DFT results

Calculations on a Sn_Hf-v_O pair in monoclinic hafnium oxide (P21/c, #14) (charge -1, spin 1/2, on the O site with 3 Hf at a mean 2.08 Å, about C1 symmetry, nucleus: O with 3 Hf at 2.08 to 2.14 Å, 2.89 Å from the atom with the most spin) with HSE yield a principal ¹⁷O hyperfine value (smallest in size) of -15.9 MHz, a principal ¹⁷O hyperfine value (middle in size) of -16.0 MHz, a principal ¹⁷O hyperfine value (largest in size) of -23.2 MHz and a core-polarization part of the isotropic ¹⁷O hyperfine coupling of 1.49 MHz.
Calculations on N-precovered Ru(0001) (3.8 N per nm²) with adsorbed PF3 (periodic surface cell of 1.59 square nanometres) with rev-vdW-DF2 (remark: this method missed its lab check on clean surfaces; the clean surface's cell may differ in width) yield a change in adsorption energy from the clean surface (positive if weaker) of 0.17 eV.